According to HISS, a (001)-oriented surface of CaSr8 (space group I4/mmm, #139) (8.8 Å film) has a calculated bandgap energy of 0.00 eV. According to vdW-DF3-opt2, a (100) film of AlAu6Pd2 (about 14 Å thick (on the ordered crystal's own axes)) has a calculated bandgap energy of 0.00 eV.